DFT results

Ba2Zn2GePb in Amm2 was studied in r²SCAN+rVV10, where its cell volume per atom equals 29.8 A^3/atom.
Within PBEsol, Pb4Cd2Se3STe2 in Cm is found to have a cell volume per atom of 27.4 A^3/atom.
Within HISS, Ta4Mo in R-3m (+2.25% uniaxial strain along [11-20]) is found to have a cell volume per atom of 17.6 A^3/atom.
Within N12, monoclinic Cs2NiPdCoS4 in C2/m is found to have a cell volume per atom of 25.1 A^3/atom.